With HSE06 ΔSCF on r²SCAN geometries, we obtain for an O atom (neighbours Zn at 2.00 Å (which has 4 O), Zn at 2.04 Å (4 O), In at 2.11 Å (5 O), In at 2.29 Å (5 O)) in a-In-Zn-O (cation ratio In:Zn = 1:1) (defect-free, melt-quenched sample 4) (remark: not checked against measurements; a learned potential made the glass) an O 1s binding energy relative to the average for oxygen in the defect-free film of 0.42 eV. Calculations on an O atom (bonded to 2 Zr at 1.94 to 2.02 Å with an angle of 110°; 3.8 Å into the amorphous ZrO2 from the electrode's outer plane) in a stack of amorphous ZrO2 capacitor with TiN(001) electrodes with LAK ΔSCF on r²SCAN geometries (remark: atoms' shifts narrowly missed their lab check; one small model of the interface; the stack has a lower, rebuilt form; the shift's zero is unsure by a few tenths of an eV) yield an O 1s binding energy shift relative to the average in amorphous ZrO2 at 3 to 5.5 Å from the metal of -0.94 eV. Calculations on an O atom (bonded to 4 Hf at 2.14 to 2.81 Å and 1 Ta at 2.16 Å; 2.0 Å into the amorphous HfO2 from the electrode's outer plane) in a stack of amorphous HfO2 capacitor with TaN(001) electrodes with PBEsol ΔSCF on r²SCAN geometries (remark: atoms' shifts narrowly missed their lab check; one small model of the interface; the shift's zero is unsure by a few tenths of an eV) yield an O 1s binding energy shift relative to the average in amorphous HfO2 at 3 to 5.5 Å from the metal of -0.31 eV, an initial-state term of ΔEB(O 1s) relative to the mean EB at 3–5.5 Å from the metal in the a-HfO2 of 0.11 eV and a final-state term of ΔEB(O 1s) relative to the mean line 3–5.5 Å from the metal in a-HfO2 of -0.42 eV. With HSE06 ΔSCF on r²SCAN geometries, we obtain for an O atom (neighbours In at 2.05 Å (which has 5 O), In at 2.10 Å (6 O), In at 2.12 Å (6 O)) in amorphous In-Ga-Zn-O (In:Ga:Zn = 5:1:3) (defect-free, melt-quenched sample 3) (remark: not checked against measurements; a learned potential made the glass) an O 1s binding energy relative to the average for oxygen in the defect-free film of -0.55 eV.